MACE-MPA-0 (machine-learned potential) run on monoclinic LuScTa₂O₈ (P2), ε_biax = -0.8% in the (001) plane finished: atomic volume = 12.2 Å3/atom
r2SCAN+D3(BJ) run on monoclinic InB₄N₃As₂ (Cm) finished: average distance from the In site to its 2 nearest neighbors = 2.145 Å
PBEsol run on Li2TaNbO6 (R-3), -2.4% biaxial strain in the (0001) plane finished: atomic volume = 10.2 Å3/atom
CHGNet 0.3.0 (machine-learned potential) run on rhombohedral In₂GaAlSe₆ (R3), under uniaxial strain of +1% in the [0001] direction finished: atomic volume = 24.2 Å3/atom
GLLB-SC run on PbCl₂ (lead chloride), sheet, isotropic in-plane strain of +4.5% finished: calculated energy gap = 5.30 eV
LDA run on PbPSe₃, sheet (remark: doubtful: it includes the strain energy of another functional's geometry) finished: formation energy = -0.22 eV/atom
PBE run on monoclinic GaIn₂BP₄ (Pm) finished: atomic volume = 21.0 Å3/atom
PBE run on BiSb₃Se₂Te₄, sheet (remark: without LO-TO splitting) finished: highest phonon wavenumber at q = 0 (without LO–TO splitting) = 174 cm^-1
PBE+U run on cubic CaCu₃Mn₄O₁₂ (Im3̄) finished: maximum spin magnetic moment on a single atom = 3.700 μ_B
PBEsol run on tetragonal Hf₂Li (I4/mmm) finished: elastic stiffness constant C13 = 41.04 GPa, elastic stiffness constant C33 = 35.97 GPa, elastic stiffness constant C44 = 44.01 GPa, polycrystalline Poisson's ratio ν (Hill average) = 0.235, polycrystalline longitudinal sound velocity = 2.979 km/s, transverse sound velocity vt of the polycrystalline aggregate = 1.752 km/s
GFN1-xTB (tight binding) run on C (carbon), sheet, isotropic in-plane strain of +3.2% (remark: without LO-TO splitting) finished: highest phonon wavenumber at q = 0 (without LO–TO splitting) = 1311 cm^-1
PET-OMAD-S (machine-learned potential) run on WAl3 (I4/mmm) finished: atomic volume = 14.9 Å3/atom
PBEsol run on orthorhombic NbSn₂ (Fddd), +2.4% uniaxial deformation along [001], cell otherwise fixed finished: mean nearest-neighbour (NN) spacing = 2.886 Å, shortest Nb nearest-neighbour distance = 2.829 Å, largest Nb–ligand distance in the first coordination shell = 2.976 Å
PET-OMat-S (machine-learned potential) run on tetragonal TaRe₂ (I4/mmm) finished: elastic stiffness constant C44 = 144.9 GPa, polycrystalline Poisson's ratio ν (Hill average) = 0.300, polycrystalline longitudinal sound velocity = 4.952 km/s, transverse sound velocity vt of the polycrystalline aggregate = 2.646 km/s, Debye temperature from elastic constants = 348.9 K
r2SCAN+D3(BJ) run on rhombohedral PbSiAs₂ (R3m), +1.5% (0001) biaxial strain, out-of-plane dimension fixed finished: calculated energy gap = 0.16 eV
r2SCAN run on orthorhombic MgPtMnO₄ (Imma), FM state finished: calculated energy gap = 0.61 eV